DFT results

At the DFT (PBEsol) level, a neutral oxygen vacancy (V_O) (4-fold site) in CoO6Pt3 (space group Cmmm) (30-atom host supercell) (remark: not the ground state) shows a net spin magnetic moment per cell of 9 Bohr magnetons and a maximum spin magnetic moment on a single atom of 2.539 Bohr magnetons.
According to r2SCAN+SOC, InNiTh (space group P-62m) has a D(E) averaged from about 0.2 eV below to about 0.2 eV above EF of 0.513 states/eV per atom.